First-principles data

The C–vacancy pair (V_{Si}–C_{Si}) in Si (silicon) (M_tot = 1 μ_B at q = +1, M_tot = 0 μ_B at q = 0) was studied in r2SCAN (remark: the spin is unsure; may be a broken-symmetry spin state), where its ΔQ (+1/0) equals 3.38 amu^½ Å and its largest atom displacement on changing charge state, +1/0 equals 0.33 Å.
Within DD-r²SCAN, F on O's site next to interstitial H in monoclinic HfO2 (P21/c) (on the O site with 3 Hf neighbours at a mean 2.08 Å, net spin 0 μB at charge +2 and 1 μB at charge +1) (remark: one charge is never the lowest (negative U); the pair isn't bound at some charges) is found to have a ΔQ (+2/+1) of 2.48 amu^½ Å and a largest atom displacement on changing charge state, +2/+1 of 0.20 Å.
A Si-site vacancy neighboring a substitutional F impurity at the C site (V_{Si}–F_{C}) in 4H-silicon carbide (hk configuration, Si(h) and C(k) sites, total magnetic moment 1 μ_B for q = +2 and 2 μ_B for q = +1) was studied in DD-r²SCAN (remark: may be a broken-symmetry spin state), where its ΔQ (+2/+1) equals 0.73 amu^½ Å and its largest atom displacement on changing charge state, +2/+1 equals 0.07 Å.
Within DD-r²SCAN, an O interstitial (O_{i}) in alpha-quartz silica (P3221, trigonal) (total magnetic moment 1 μB for q = -1 and 0 μB for q = -2, metastable configuration at q = -1) is found to have a ΔQ (-1/-2) of 3.68 amu^½ Å and a largest atom displacement on changing charge state, -1/-2 of 0.27 Å.
Within HSE06, a substitutional S impurity at the O site (S_{O}) in monoclinic zirconia (on O bonded to 3 Zr at 2.09 Å on average, magnetization 0 μB per cell at charge +4 and 1 μB per cell at charge +3) (remark: it has rearranged away from the named sites; one charge is never the lowest (negative U)) is found to have a ΔQ (+4/+3) of 4.91 amu^½ Å and a largest atom displacement on changing charge state, +4/+3 of 0.60 Å.
Within HSE06, a Ga-site vacancy (V_{Ga}) in GaN (gallium nitride) (M_tot = 2 μ_B at q = -1, M_tot = 1 μ_B at q = -2) is found to have a ΔQ (-1/-2) of 1.67 amu^½ Å and a largest atom displacement on changing charge state, -1/-2 of 0.10 Å.
A substitutional Fe impurity at the Ga site (Fe_{Ga}) in monoclinic InGaZnO4 (IGZO) (P2/m, monoclinic) (ordered-cation model, N↑ − N↓ equivalent to 4 μB at q = +1 and 5 μB at q = 0) was studied in DD-r²SCAN, where its ΔQ (+1/0) equals 1.88 amu^½ Å and its largest atom displacement on changing charge state, +1/0 equals 0.19 Å.
Interstitial Fe (Fe_{i}) in β-silicon nitride (total magnetic moment 2 μB for q = 0 and 3 μB for q = -1, metastable configuration at q = -1) was studied in r2SCAN, where its ΔQ (0/-1) equals 4.48 amu^½ Å and its largest atom displacement on changing charge state, 0/-1 equals 0.51 Å.
Within HISS, an O-site vacancy (V_{O}) in monoclinic HfZrO4 (HZO) (Pc, monoclinic) (O position, neighbour shell 2 Hf + 1 Zr averaging 2.11 Å, spin moment 0 μB at q = +2, 1 μB at q = +1) is found to have a ΔQ (+2/+1) of 3.47 amu^½ Å and a largest atom displacement on changing charge state, +2/+1 of 0.20 Å.
Within HSE06, a substitutional C impurity at the N site (C_{N}) in AlN (aluminum nitride) (M_tot = 1 μ_B at q = 0, M_tot = 0 μ_B at q = -1) (remark: this level is far from its measurements) is found to have a ΔQ (0/-1) of 1.13 amu^½ Å and a largest atom displacement on changing charge state, 0/-1 of 0.10 Å.
As on O's site in β-Ga2O3 (C2/m) (on the O site with 4 Ga neighbours at a mean 2.01 Å, net spin 0 μB at charge +5 and 1 μB at charge +4) was studied in r2SCAN (remark: it has rearranged away from the named sites; the same atoms are lower as another defect; one charge is never the lowest (negative U); an unsure charge correction), where its ΔQ (+5/+4) equals 3.89 amu^½ Å and its largest atom displacement on changing charge state, +5/+4 equals 0.26 Å.
the H interstitial near the interfaces of a Hf0.5Zr0.5O2/SiO2/Si(001) gate stack (4.8 Å into the amorphous Hf0.5Zr0.5O2 from interface 2, the first interface of SiO2 with Hf0.5Zr0.5O2, bonded to 1 O at charge +1, bonded to 1 Hf + 2 Zr at charge -1) was studied in HSE06 (remark: one site in one model; this method missed its lab check; includes rebonding), where its ΔQ (+1/-1) equals 8.2 amu^½ Å.